DFT results

We ran ωB97M-V/SMD//B3LYP-D4 on the aqueous cleavage of the Si-N bond of SiF3-N(SiH3)2 (a cluster model of silicon nitride) by HF (6 further explicit waters, etchant at 1 mol/L, associative path) (remark: this method missed its lab check; ωB97M-V's Si-N barriers are far below those from measured etch rates) and found that its activation free energy at 25 °C (largest rise from the reactants or any earlier minimum) is 31.5 kJ mol⁻¹ and its log₁₀(k<sub>TST</sub>/s⁻¹) per bond (25 °C, [etchant] = 1 M) is 7.3.
We ran r2SCAN-D4/SMD//B3LYP-D4 on SiGe oxide etching by acid hydrolysis with H<sub>3</sub>O⁺(aq) (cluster Ge(OH)<sub>3</sub>-OSiH<sub>3</sub>, Ge-O bond broken) (6 further explicit waters, etchant at 1 mol/L, an alternative to the lowest path found, associative path) (remark: this method missed its lab check; probably too high, as the hydronium must stay beside the bond) and found that its activation free energy at 25 °C (largest rise from the reactants or any earlier minimum) is 40.5 kJ mol⁻¹.
We ran PBE0-D3(BJ)/SMD//B3LYP-D4 on the aqueous cleavage of the Si-O bond of SiF-O at a corner of the prism Si<sub>6</sub>O<sub>9</sub>, on the edge between its two triangles, whose other corners bear H (a cluster model of SiO<sub>2</sub>) by HF (3 further explicit waters, etchant at 1 mol/L, associative path) (remark: this method missed its lab check) and found that its activation free energy at 25 °C (largest rise from the reactants or any earlier minimum) is 56.0 kJ mol⁻¹ and its log₁₀(k<sub>TST</sub>/s⁻¹) per bond (25 °C, [etchant] = 1 M) is 3.0.
We ran ωB97M-V/C-PCM//B3LYP-D4 on Si–O bond cleavage in Si(OSiH<sub>3</sub>)(OH)<sub>2</sub>-OH (SiO<sub>2</sub> cluster model) by two HF molecules in aqueous solution (3 further explicit waters, etchant at 1 mol/L, its parts already together, an alternative to the lowest path found, associative path) (remark: this method missed its lab check) and found that its activation free energy at 25 °C (largest rise from the reactants or any earlier minimum) is 71.0 kJ mol⁻¹.
When aqueous Si-O scission with OH⁻ as the etching species (SiF<sub>3</sub>-OSi(OH)<sub>3</sub> cluster for SiO<sub>2</sub>) (4 further explicit waters, etchant at 1 mol/L, associative path) is calculated with PBE0-D3(BJ)/SMD//B3LYP-D4 (remark: this method missed its lab check), the activation free energy at 25 °C (largest rise from the reactants or any earlier minimum) is 65.6 kJ mol⁻¹ and the log₁₀(k<sub>TST</sub>/s⁻¹) per bond (25 °C, [etchant] = 1 M) is 1.3.
When the aqueous-phase hydrolysis of the Mo-O linkage by water in the MoO<sub>2</sub>(OH)-OMoO<sub>2</sub>OH cluster representing MoO<sub>3</sub> (no further explicit waters, etchant at 1 mol/L, hydrolysis) is calculated with r2SCAN-D4/SMD//B3LYP-D4 (remark: this method missed its lab check; the metal has fewer neighbors than in many solids, so may react far more easily than its film; the metal may hold too few waters; ωB97M-V's barriers on metals are below measured ones; forms with a further bridge, which can be much lower, were left out), the activation free energy at 25 °C (largest rise from the reactants or any earlier minimum) is 31.4 kJ mol⁻¹ and the base-10 logarithm of the per-bond Eyring rate (s⁻¹) in neat water at 25 °C is 7.3.
We ran ωB97M-V/SMD//B3LYP-D4 on the aqueous cleavage of the Nb-O bond of NbO(OH)2-ONbO(OH)2 (a cluster model of Nb2O5) by HF2⁻ (3 further explicit waters, etchant at 1 mol/L, an alternative to the lowest path found, a path on which the metal first binds the new group) (remark: this method missed its lab check; rough, as a constrained structure stands in for a saddle; the metal has fewer neighbors than in many solids, so may react far more easily than its film; the metal may hold too few waters; ωB97M-V's barriers on metals are below measured ones; forms with a further bridge, which can be much lower, were left out) and found that its activation free energy at 25 °C (largest rise from the reactants or any earlier minimum) is 58.7 kJ mol⁻¹.
We ran r2SCAN-D4/SMD//B3LYP-D4 on the aqueous-phase hydrolysis of the Hf-O linkage by water in the Hf(OH)<sub>3</sub>-OHf(OH)<sub>3</sub> cluster representing HfO<sub>2</sub> (4 further explicit waters, in pure water, hydrolysis) (remark: this method missed its lab check; the metal has fewer neighbors than in many solids, so may react far more easily than its film; the metal may hold too few waters; ωB97M-V's barriers on metals are below measured ones; forms with a further bridge, which can be much lower, were left out) and found that its activation free energy at 25 °C (largest rise from the reactants or any earlier minimum) is 54.1 kJ mol⁻¹ and its base-10 logarithm of the per-bond Eyring rate (s⁻¹) in neat water at 25 °C is 3.3.
When the Al(NH<sub>2</sub>)<sub>2</sub>(NH<sub>3</sub>)-NHAl(NH<sub>2</sub>)<sub>2</sub>(NH<sub>3</sub>) + H<sub>2</sub>O<sub>2</sub>(aq) Al-N bond-cleavage step without O-O scission, on a cluster model of AlN (3 further explicit waters, etchant at 1 mol/L, a path on which the metal first binds the new group) is calculated with LC-ωPBE-D3(BJ)/SMD//B3LYP-D4 (remark: this method missed its lab check; the metal has fewer neighbors than in many solids, so may react far more easily than its film; the metal may hold too few waters; ωB97M-V's barriers on metals are below measured ones; forms with a further bridge, which can be much lower, were left out), the Gibbs free energy barrier at 25 °C (largest rise from the reactants or any preceding minimum, including off-path minima) is 56.5 kJ mol⁻¹ and the log₁₀(k<sub>TST</sub>/s⁻¹) per bond (25 °C, [etchant] = 1 M) is 2.9.
We ran LC-ωPBE-D3(BJ)/SMD//B3LYP-D4 on H<sub>3</sub>O⁺-mediated Si–N hydrolysis in the SiN_x cluster model Si(OH)<sub>3</sub>-NHSiH<sub>3</sub> in aqueous acid (no further explicit waters, etchant at 1 mol/L, associative path) (remark: this method missed its lab check; with so few waters the barrier may be far off; ωB97M-V's Si-N barriers are far below those from measured etch rates) and found that its activation free energy at 25 °C (largest rise from the reactants or any earlier minimum) is 59.1 kJ mol⁻¹ and its log₁₀(k<sub>TST</sub>/s⁻¹) per bond (25 °C, [etchant] = 1 M) is 2.4.
We ran ωB97M-V/SMD//B3LYP-D4 on the wet-etch step in which aqueous F⁻ breaks the W-O bond of the WO<sub>3</sub> cluster model WO<sub>2</sub>(OH)-OWO<sub>2</sub>OH (3 further explicit waters, etchant at 1 mol/L, an alternative to the lowest path found, a path on which the metal first binds the new group) (remark: this method missed its lab check; the metal has fewer neighbors than in many solids, so may react far more easily than its film; the metal may hold too few waters; ωB97M-V's barriers on metals are below measured ones; forms with a further bridge, which can be much lower, were left out) and found that its activation free energy at 25 °C (largest rise from the reactants or any earlier minimum) is 38.4 kJ mol⁻¹.
We ran PBE0-D3(BJ)/SMD//B3LYP-D4 on HF-mediated Si–O bond scission in the SiO<sub>2</sub> model cluster Si(OH)<sub>3</sub>-OSi(OH)<sub>3</sub> in water (6 further explicit waters, etchant at 1 mol/L, associative path) (remark: this method missed its lab check) and found that its activation free energy at 25 °C (largest rise from the reactants or any earlier minimum) is 42.7 kJ mol⁻¹ and its log₁₀(k<sub>TST</sub>/s⁻¹) per bond (25 °C, [etchant] = 1 M) is 5.3.